First-principles data

Formula  Theory  Shortest bond from adsorbate Ta to surface N [Å]  Shortest bond from adsorbate Ta to surface Ta [Å]  Shortest bond from adsorbate N to surface Ta [Å]  C-H bond length within the adsorbate [Å]  Ta-O bond length within the adsorbate [Å]  C-O bond length within the adsorbate [Å]
Ta(CH3O)N adsorbed on N-terminated ε-TaN(10-11)  rev-vdW-DF2  1.99  2.86  2.09  1.10  1.89  1.41